First-principles data

Within DFT (PBEsol), the (110) surface plane of ThNiSi (I41md) (7.1 Å thick layer) is found to have a surface energy of 1.72 J/m2.
The (010) surface plane of CdSnAsSb (Cc) (9.0 Å thick layer) was studied in DFT (r2SCAN), where its surface energy equals 0.48 J/m2.
Within DFT (PBEsol), the (001) surface plane of MgYPd (Pnma) (4.3 Å thick layer) is found to have a surface energy of 1.06 J/m2.
Within PET-OMat-S (machine-learned potential), the (001) surface of CoGeO3 (C2/c) (4.9 Å film) is found to have a surface energy of 0.84 J/m2.
The (10-10) surface of IrAlF6 (R-3) (4.3 Å film) was studied in DFT (PBEsol), where its surface energy equals 0.66 J/m2.
Within TM, the (100) surface plane of WRu3 (I4/mmm) (3.8 Å thick layer) (remark: doubtful: it includes the strain energy of another functional's geometry) is found to have a surface energy of 3.66 J/m2.
Within DFT (r2SCAN), the (110) surface of Ti2CoCu (Fm-3m) (8.4 Å film) is found to have a surface energy of 1.76 J/m2.
The (110) surface plane of MoFe2Al (Fm-3m) (10.2 Å thick layer) was studied in PBEsol+SOC (remark: not the ground state), where its surface energy equals 2.52 J/m2.
The (10-11) surface plane of MgRh2Bi4 (R-3m) (3.9 Å thick layer) was studied in DFT (PBEsol), where its surface energy equals 0.62 J/m2.
Within DFT (PBEsol), the (110) surface plane of Cs2Ni3Te4 (Fmmm) (5.7 Å thick layer) is found to have a surface energy of 0.50 J/m2.
Within DFT (PBEsol), the (100) surface plane of SrLa2S2F4 (I4/mmm) (6.0 Å thick layer) is found to have a surface energy of 0.92 J/m2.
Within hybrid DFT (HSE06), the (110) surface plane of Co4PdAl5 (P4/mmm) (7.9 Å thick layer) (remark: doubtful: it includes the strain energy of another functional's geometry) is found to have a surface energy of 2.36 J/m2.
The (11-20) surface of BaThSb2 (R-3m) (9.2 Å film) was studied in PBEsol+SOC (remark: doubtful: it includes the strain energy of another functional's geometry), where its surface energy equals 0.84 J/m2.
The (10-11) surface plane of BaMg2Ag2Ga2 (R-3m) (7.8 Å thick layer) was studied in optB88-vdW (remark: doubtful: it includes the strain energy of another functional's geometry), where its surface energy equals 0.87 J/m2.
Within PET-MAD-S 1.6 (machine-learned potential), the (11-20) surface of Sc2BiTe (R-3m) (4.2 Å film) is found to have a surface energy of 0.70 J/m2.
The (100) surface plane of TiPt8 (I4/mmm) (4.1 Å thick layer) was studied in PET-OMAD-S (machine-learned potential), where its surface energy equals 2.44 J/m2.
Within GAM, the (110) surface of K2NaCrH6 (Fm-3m) (8.5 Å film) (remark: doubtful: it includes the strain energy of another functional's geometry) is found to have a surface energy of 0.45 J/m2.
The (100) surface plane of gallium antimonide (I-4m2) (5.5 Å thick layer) was studied in DFT (PBEsol), where its surface energy equals 0.29 J/m2.
The (100) surface of AgGaO2 (Pna21) (5.5 Å film) was studied in DFT-LDA (remark: doubtful: it includes the strain energy of another functional's geometry), where its surface energy equals 1.05 J/m2.
Within DFT-LDA, the (010) surface of TiMnSb (Pnma) (7.6 Å film) (remark: doubtful: it includes the strain energy of another functional's geometry) is found to have a surface energy of 1.61 J/m2.
The (010) surface plane of ordered Cd0.5Zn0.5S0.5Se0.5 (Pm) (18.1 Å thick layer) was studied in MS-PBEl (remark: doubtful: it includes the strain energy of another functional's geometry), where its surface energy equals 0.20 J/m2.
The (10-10) surface of Ti3Ru2Sn3 (P-62m) (18.8 Å film) was studied in DFT (PBEsol), where its surface energy equals 1.85 J/m2.
Within MS-B86bl, the (110) surface plane of Hf4Mn (I4/m) (10.9 Å thick layer) is found to have a surface energy of 1.66 J/m2.
Within hybrid DFT (HSE06), the (010) surface of Cu5Sb (C2/m) (7.5 Å film) (remark: doubtful: it includes the strain energy of another functional's geometry) is found to have a surface energy of 0.90 J/m2.